Simulation summary

ordered MgSn<sub>0.5</sub>Si<sub>0.5</sub>O<sub>3</sub> (space group R3); HSE06 (remark: doubtful: it includes the strain energy of another functional's geometry); enthalpy of mixing ΔH<sub>mix</sub> from the R-3 end members MgSiO<sub>3</sub> and MgSnO<sub>3</sub> 36.24 meV/atom